{"formula": "a-InGaZnO4 obtained at a quenching rate of 270 K ps⁻¹", "case": "O atom (bonded to 2 In and 2 Zn; 3.73 Å from the defect) at an O vacancy holding one H (charge -1; as H on metal; the missing O was bonded to 1 In, 1 Ga and 2 Zn; nearest metals Zn at 1.8 Å, In at 2.0 Å, Ga at 2.2 Å, Zn at 2.3 Å and In at 3.4 Å)", "xc": "r2SCAN", "remark": "not checked against measurements; a learned potential made the glass; it may ionize in a larger cell; metals trap two of the electrons, and in HSE06 such forms are almost never as stable as charge +1; includes a lasting rearrangement of the glass; without the cell's charged background, about 0.2 eV higher per unit of positive charge; with the core hole its sign may differ", "ΔE_B(O 1s, initial state) with respect to the pristine-film O average [eV]": 0.08, "O 1s binding energy shift without final-state effects, relative to the same atom in the absence of the defect [eV]": -0.06}
{"formula": "amorphous In-Ga-Zn oxide (In:Ga:Zn = 5:1:3)", "case": "O atom (neighbours In at 2.04 Å (which has 5 O), In at 2.04 Å (5 O), In at 2.13 Å (6 O); 2.35 Å from the defect) at an O vacancy (charge +2; the missing O was bonded to 3 In and 1 Zn; nearest metals In at 2.3 Å, In at 2.7 Å, Zn at 2.7 Å, In at 2.8 Å and In at 3.4 Å)", "xc": "r2SCAN", "remark": "not checked against measurements; a learned potential made the glass; includes a lasting rearrangement of the glass; without the cell's charged background, about 0.2 eV higher per unit of positive charge; with the core hole its sign may differ", "ΔE_B(O 1s, initial state) with respect to the pristine-film O average [eV]": -0.49, "O 1s binding energy shift without final-state effects, relative to the same atom in the absence of the defect [eV]": -0.60}